Computed values

Ni2In3 (space group P-3m1), +0.8% uniaxial strain along [11-20] | r2SCAN+rVV10 | density of states N(E) averaged over approximately EF ± 0.2 eV: 0.312 states/eV per atom | energy relative to the unstrained structure: 0.464 meV atom⁻¹ | uniaxial stress (tension positive): 1.027 GPa
SrZnAgSn2 (space group I-4m2), on the lattice of SrMgAgSn2 | PBEsol+D3(BJ) | density of states N(E) averaged over approximately EF ± 0.2 eV: 0.224 states/eV per atom
Ta2Pd (space group Fmmm) | DFT (LDA) | density of states N(E) averaged over approximately EF ± 0.2 eV: 0.711 states/eV per atom | mean magnitude of the group velocity on the Fermi surface: 4.899 10⁵ m/s
base-centered orthorhombic (BCO) NiTi, -1% biaxial strain in the (001) plane | WC | density of states N(E) averaged over approximately EF ± 0.2 eV: 0.696 states/eV per atom | mean magnitude of the group velocity on the Fermi surface: 2.099 10⁵ m/s